Calculated properties

compound, system, method, remark, result
substitutional Pt at the Nb site 1.2 Å below the Si-terminated NbSi₂(101̄2) surface, -, rev-vdW-DF2, -, height of Pt relative to the top atomic plane of the clean surface -1.45 Å; off-center displacement of Pt 0.30 Å; nearest-neighbor Pt–Si distance 2.49 Å; nearest-neighbor Pt–Nb distance 2.99 Å; AIM atomic charge q_Pt -1.24 e; maximum host-atom displacement 0.58 Å
the reaction CH3NHCH2* → CH3NHCH* + H* on Ir(111), -, RPBE//rev-vdW-DF2, -, "ETS − EIS, with the adsorbed reactant as initial state 0.56 eV"
reaction TiI* → Ti* + I* on Si-terminated C54-TiSi2(111) precovered with 8.8 Si per nm², surface cell area 1.36 nm², harmonic transition-state theory on RPBE//rev-vdW-DF2, no saddle was found on the path, log₁₀ of the forward rate constant kf (s⁻¹) at 200 °C 3.0; log₁₀ of the forward rate constant kf (s⁻¹) at 300 °C 4.8; log₁₀ of the forward rate constant kf (s⁻¹) at 400 °C 6.1; log10 of the backward rate constant in site⁻¹ s⁻¹ at 300 °C and unit coverages 11.5
gaseous ZrEtCl3, name: trichloro(ethyl)zirconium, ωB97X-D3(BJ), -, energy of zero-point vibrations 1.839 eV